Formula & Case & Theory & Remark & Ti 2p3/2 binding energy shift relative to the substrate peak [eV] & Initial-state Ti 2p3/2 chemical shift referenced to the substrate signal [eV] & Ti 2p3/2 XPS shift due to final-state effects, measured from the substrate's own peak [eV] \\
\hline
bare TiN(100) & surface Ti atom (bonded to 5 N and H; 0.1 Å below the adsorbate-free surface's top heavy atom; one of 3 alike) beside the adsorbed product of the step SiH3(NSi2H6) → SiH3* + NSi2H6*, coverage 0.86 per nm² & r2SCAN ΔSCF on r2SCAN+rVV10 geometries & its lab check passed, but had no case like this; the program warned about the relaxation's electronic state; the product may have lower forms & 0.04 & 0.07 & -0.03 \\